DFT results

- GeSi$_3$ [I$\bar{4}$2d]: HSE06+D3 V/N 20.1 Å^3/atom
- K2InAlSe4 [I-42m]: r2SCAN+rVV10 calculated density 4.16 g/cm³, formation energy ΔE$_{cp}$ relative to the most competing phases 14 meV atom⁻¹, atomization energy per atom 3.59 eV atom⁻¹